Q: What does r²SCAN+U give for NiInO3 [R3, No. 146]?
A: The calculated least direct gap is 0.68 eV.